DFT results

Ti3Nb2Ru5(110) surface (space group No. 10), t_film = 8.4 Å by PET-OMAD-S (machine-learned potential) => surface energy 2.59 J/m2
Mg4Sc3Ag(110) surface (space group No. 123), t_film = 9.8 Å by r²SCAN => surface energy 1.08 J/m2
AgAl6(101) surface (space group No. 139), t_film = 8.6 Å by MACE-MPA-0 (machine-learned potential) => surface energy 0.86 J/m2
Mg3Gd (space group Fm-3m), (110) surface, 7.7 Å film by HSE06 (remark: not the ground state; doubtful: it includes the strain energy of another functional's geometry) => surface energy 0.92 J/m2